Within r²SCAN+D3(BJ), W2SnSe8 (P-3m1, No. 164) is found to have an energy of formation of 0.02 eV/atom.
Within HSE06+BSE, H8TiN2F6 (P-3m1) is found to have a binding energy of the lowest direct exciton of 3.502 eV, an energy of the lowest bright exciton of 4.774 eV and a refractive index at 589 nm with excitons of 1.601.
SiH8 (I-4m2) (at 1 GPa) was studied in vdW-DF-C09, where its lowest optical phonon at the zone centre (negative if imaginary) equals 19.35 cm⁻¹.
Within DFT (r2SCAN), Be2Cd5S6Se (R3m, No. 160) is found to have a mean electron mass of 0.21 m_e.
Within MS-PBEl, Cu3BrI2 (Imm2) is found to have a hole mass (harmonic mean over directions) of 0.512 m_e.
Within PET-OMat-S (machine-learned potential), ordered AlP0.625Sb0.375 (Amm2, No. 38) is found to have a bulk modulus of 66 GPa.
Within DFT (PBEsol), In3Cu2Ti3 (P-62m, No. 189) (-0.8% biaxial strain in the (0001) plane) is found to have a net moment of 0.05 μB/atom.
In2Al5As4Sb3 (R3m) was studied in DFT (LDA) (remark: doubtful: it includes the strain energy of another functional's geometry), where its energy of formation equals -0.26 eV/atom.
Within SevenNet-0 (machine-learned potential), Rh8IrRuV2 (C2/m, No. 12) (+2.4% shear strain between [100] and [010]) is found to have an energy relative to the unstrained cell of 2.280 meV/atom and a shear stress of 2.174 GPa.
K6AsBi (P-6m2, No. 187) (+1% biaxial strain in the (10-10) plane, other dimensions held) was studied in SCAN+rVV10, where its energy relative to the unstrained cell equals 0.718 meV/atom and its mean in-plane stress, positive in tension equals 0.312 GPa.
W3VS6Te2 (Imm2) was studied in r²SCAN-L (remark: doubtful: it includes the strain energy of another functional's geometry), where its energy of formation equals -0.70 eV/atom.
NiCo2 (Pnma, No. 62) was studied in vdW-DF2, where its density of states within about 0.4 eV of the Fermi level equals 1.173 states/eV per atom, its spin polarisation near the Fermi level equals -57.78 % and its largest spin moment on one atom equals 1.604 μB.